PBE run on triclinic B3C6N2P (P1), N-site S (site 2 of 2), 1 of 8 replaced (remark: doubtful: it includes the strain energy of another functional's geometry) finished: substitution energy = 4.29 eV
r2SCAN+D3(BJ) run on HfSn3S8 (Cm), Bi substituting for Sn (site 3 of 3), 1 in 6 (remark: doubtful) finished: substitution energy = 1.49 eV
SCAN run on fluorite-type Al2Cu (Fm-3m), Zn substituting for Al, 1 in 16 (remark: doubtful: it includes the strain energy of another functional's geometry) finished: substitution energy = 0.53 eV
PET-MAD-S 1.6 (machine-learned potential) run on monoclinic TaTe4 (C2/c), Ta-site Ti, 1 of 6 replaced finished: substitution energy = -1.25 eV
PET-OMAD-S (machine-learned potential) run on orthorhombic Ge6Si5Sn (Pmm2), Ge-site Bi (site 4 of 4), 1 of 12 replaced finished: substitution energy = 1.13 eV
PBEsol run on monoclinic CNNb2 (Pm), C-site B (site 1 of 3), 1 of 6 replaced finished: substitution energy = 0.12 eV
PBEsol run on rhombohedral AgAlSSe (R3m), Se-site As, biaxially strained by +3% in the ordered crystal's own (0001) plane, 1 out of 7 finished: substitution energy = 0.84 eV
optB88-vdW run on monoclinic ordered PtSSe0.5Te0.5 (Pm), Te-site Br, 1 of 4 replaced (remark: doubtful: it includes the strain energy of another functional's geometry) finished: substitution energy = -0.19 eV
PBEsol run on hexagonal Ga3N8V3 (P-6), N-site C (next to 3 V), 1 of 16 replaced finished: substitution energy = 3.23 eV
MACE-MPA-0 (machine-learned potential) run on cubic C3Hf4N (Pm-3m), C-site B, 1 of 12 replaced finished: substitution energy = 1.54 eV
r2SCAN+rVV10 run on tetragonal HfNi2Si2 (I4/mmm), Si-site Sb, 1 of 10 replaced finished: substitution energy = 1.95 eV
TPSS run on zinc blende BeSe (F-43m), Se-site As, 1 of 27 replaced (remark: doubtful: it includes the strain energy of another functional's geometry) finished: substitution energy = 2.62 eV
SevenNet-l3i5 (machine-learned potential) run on rhombohedral CdPbTe2 (R-3m), Pb-site Bi, 1 of 7 replaced finished: substitution energy = 0.42 eV
r²SCAN run on Cd4ZnS3Se2 (Cm), P substituting for S (site 1 of 3), 1 in 9 finished: substitution energy = 2.54 eV
PBE run on monoclinic Cl6Na3Sc (P2_1/c), Sc-site In, 1 of 4 replaced finished: substitution energy = 4.12 eV
r²SCAN run on cubic ordered PtAl0.25Ga1.75 (P-43m), Ga-site Zn (site 2 of 3), 1 of 28 replaced (remark: doubtful) finished: substitution energy = 0.33 eV
r2SCAN+SOC run on tetragonal N2SbTh2 (I4/mmm), Sb-site Sn, -2% (001) epitaxial strain, dopant fraction 1/5 (remark: doubtful: it includes the strain energy of another functional's geometry) finished: substitution energy = 0.86 eV
rev-vdW-DF2 run on trigonal HfS2SnTe2 (P3m1), Sn-site Bi, -0.5% (0001) epitaxial strain, dopant fraction 1/4 finished: substitution energy = 0.30 eV
PET-OMat-S (machine-learned potential) run on rhombohedral CIn2S (R3m), In-site Ga (4-fold site), 1 of 26 replaced finished: substitution energy = -0.47 eV
PBEsol run on TaNbAl6 (P4/mmm), W substituting for Nb, 1 in 4 finished: substitution energy = 1.25 eV
PBE run on γ-Ge3N4 (Fd-3m), Al substituting for Ge (4-fold site), 1 in 12 (remark: doubtful: it includes the strain energy of another functional's geometry) finished: substitution energy = -1.14 eV
PBEsol run on monoclinic GeSi2 (Cm), Si-site B (site 8 of 8), 1 of 16 replaced finished: substitution energy = 0.87 eV
LDA run on rhombohedral ordered YSc0.5Al0.5N2 (R-3m), N-site C (next to 3 Al and 3 Y), 1 of 16 replaced finished: substitution energy = 4.23 eV
r²SCAN run on monoclinic MgS3Te3Zn5 (Pm), Zn-site Li (site 2 of 5), 1 of 10 replaced finished: substitution energy = -0.18 eV